Calculations on orthorhombic NaTl$_3$Br$_4$ (Cmmm) with DFT-HSE06 yield a calculated direct band gap of 2.763 eV.
Calculations on SrMg2Se3 (Immm) with optB86b-vdW yield a formation enthalpy of -1.5 eV per atom.
Calculations on monoclinic AlB$_3$N$_4$ (Pm) (uniaxially strained by -0.5% along [001]) with DD-PBE0 yield a calculated direct band gap of 5.156 eV.
With HSE03, we obtain for SrMgPdGe2 (I-4m2) (+3% shear strain between [100] and [001]) a calculated bandgap of 0.0 eV.